At the DFT (r2SCAN) level, Ti47VGe47Si in Pm shows a cell volume per atom of 16 Å³ per atom.